formula & space group & system & method & result \\
\hline
MgGe2As2 & I41/amd & - & DFT (r2SCAN) & E$_{form}$ -0.2 eV atom⁻¹ \\
BeAs & P2$_1$/m, monoclinic & - & DFT (r2SCAN) & D$_{calc}$ 4.26 g/cm³; signed distance to the hull of all other phases (positive above) 3 meV/atom; atomization energy per atom 3.53 eV atom⁻¹ \\
Pr2CoGaO6 & R-3 & temperature: 300 & r2SCAN+U & r2SCAN+U Boltzmann-transport lattice thermal conductivity κ$_l$ along the highest-κ direction at room temperature 3.76 W m-1 K-1; orientation-averaged κ$_{ph}$ at room temperature with all elements monoisotopic (Boltzmann transport, r2SCAN with a Hubbard U correction) 3.15 W m-1 K-1; four-phonon scattering fraction for heat-carrying modes at room temperature from the Boltzmann transport equation with r2SCAN+U 16 %; MFP above which phonons contribute half of κ$_L$ at room temperature from the Boltzmann transport equation with r²SCAN+U 9.5 nm; r2SCAN+U phonon thermal conductivity in the a direction at room temperature from Boltzmann transport theory 2.84 W m-1 K-1; lattice thermal conductivity along the b axis at room temperature (BTE, r2SCAN+U) 2.84 W m-1 K-1 \\
La$_2$MgNi$_2$ & P4/mbm, tetragonal & - & DFT (r2SCAN) & average volume per atom 23 Å³/atom \\